DFT results

Task: estimate the r2SCAN meta-GGA result for the Mg-N pair (Mg on Cu's site and interstitial N) in Cu (Fm-3m) (108-site supercell) (remark: not checked against measurements; only an order of magnitude, with no vibrational entropy).
Answer: log₁₀ K_pair at 100 °C (dilute-limit equilibrium ratio of pair concentration to the product of isolated-solute concentrations, all per host atom) 6.1 and log₁₀ K_pair at 400 °C (dilute-limit equilibrium ratio of pair concentration to the product of isolated-solute concentrations, all per host atom) 3.7